* CaGa4Pd2Ru (R-3m, No. 166), Sr incorporated on the Ca sublattice, on 1 of 4 sublattice sites: TM (remark: doubtful: it includes the strain energy of another functional's geometry) substitution energy 0.01 eV
* cubic Ge2Lu2O7, Ga incorporated on the Ge sublattice, on 1 of 8 sublattice sites: BEEF-vdW (remark: doubtful: it includes the strain energy of another functional's geometry) substitution energy 1.50 eV
* As3Mg2PSn2 (C2, No. 5), N incorporated on the P sublattice, on 1 of 4 sublattice sites: DFT (r2SCAN) substitution energy 0.78 eV
* Al2TeSe (P3m1), Zn substituting for Al (site 2 of 4), 1 in 16: DFT (LDA) (remark: doubtful: it includes the strain energy of another functional's geometry) substitution energy 0.85 eV
* Ge3Sc5 (P6_3/mcm, No. 193), Na incorporated on the Sc sublattice (15-fold site), on 1 of 20 sublattice sites: DFT (r2SCAN) substitution energy 1.93 eV
* C2MoTa2V (P3m1, No. 156), Mn incorporated on the vanadium sublattice, on 1 of 4 sublattice sites: DFT-PBEsol substitution energy 1.01 eV
* 1T-HfTe2 (P-3m1, No. 164), Sn incorporated on the Te sublattice, on 1 of 18 sublattice sites: r2SCAN+rVV10 (remark: doubtful: it includes the strain energy of another functional's geometry) substitution energy 2.68 eV
* As2Zn (P4_32_12, No. 96), Hg incorporated on the Zn sublattice, on 1 of 16 sublattice sites: DFT-PBEsol substitution energy 0.65 eV
* MoSeTe3W, Bi incorporated on the Te sublattice (site 1 of 3) in a sheet, on 1 of 18 sublattice sites: WC (remark: doubtful: it includes the strain energy of another functional's geometry) substitution energy 1.56 eV
* Ag4Se5Sn2 (C2/m, No. 12), Sb incorporated on the Sn sublattice, on 1 of 6 sublattice sites: PET-OMAD-S (machine-learned potential) substitution energy 0.42 eV
* bcc Ta, substitutional Y, on 1 of 32 sublattice sites: PET-OMat-S (machine-learned potential) substitution energy 1.91 eV
* Ga4Ni3RuY2 (P-4m2, No. 115), Zn incorporated on the Ga sublattice (site 2 of 3), on 1 of 16 sublattice sites: hybrid DFT (HSE06) substitution energy 0.70 eV
* Ga5In3S2Se6 (Pm, No. 6), Si incorporated on the Ga sublattice (site 4 of 5), on 1 of 10 sublattice sites: r2SCAN+D3(BJ) (remark: doubtful) substitution energy 1.90 eV
* Bi2CaSc (R-3m, No. 166), Sb incorporated on the Bi sublattice, on 1 of 14 sublattice sites: DFT (r2SCAN) substitution energy -0.41 eV
* AsFeNi (P-62m, No. 189), Cu incorporated on the Ni sublattice, on 1 of 9 sublattice sites: hybrid DFT (HSE06) (remark: not the ground state; doubtful: it includes the strain energy of another functional's geometry) substitution energy 1.20 eV
* AlCoHfRu (F-43m, No. 216), Sn incorporated on the Al sublattice, on 1 of 8 sublattice sites: MACE-MPA-0 (machine-learned potential) substitution energy 0.86 eV
* Al3BaPd2 (P6/mmm, No. 191), Cu incorporated on the Pd sublattice, on 1 of 12 sublattice sites: DFT (r2SCAN) substitution energy 1.12 eV
* Nb3Ti (P4/mmm, No. 123), Zr incorporated on the Ti sublattice, on 1 of 8 sublattice sites: hybrid DFT (HSE06) substitution energy 0.24 eV
* AsGa (P4_2/mnm, No. 136), Sn incorporated on the As sublattice, on 1 of 16 sublattice sites: vdW-DF-C09 (remark: doubtful: it includes the strain energy of another functional's geometry) substitution energy 1.45 eV
* Cu (Fm-3m), Mo substituting for Cu, 1 in 27: DFT-PBEsol (remark: doubtful) substitution energy 2.14 eV
* A15 Ti3Ir (Pm-3n), Ta substituting for Ti, 1 in 24: hybrid DFT (HSE06) (remark: doubtful: the cells may differ in a second way, such as a distortion that only some of them made, so their differences needn't come from the stated change) substitution energy -0.21 eV
* CuHfNS (R-3m), O substituting for S, 1 in 8: DFT (LDA) (remark: doubtful: it includes the strain energy of another functional's geometry) substitution energy -1.18 eV
* B1 CZr, Pb incorporated on the Zr sublattice, on 1 of 16 sublattice sites: DFT-PBEsol substitution energy 7.71 eV
* CaCu2GeS4 (I-42m, No. 121), Cl incorporated on the S sublattice, on 1 of 16 sublattice sites: PET-OMat-S (machine-learned potential) substitution energy 0.06 eV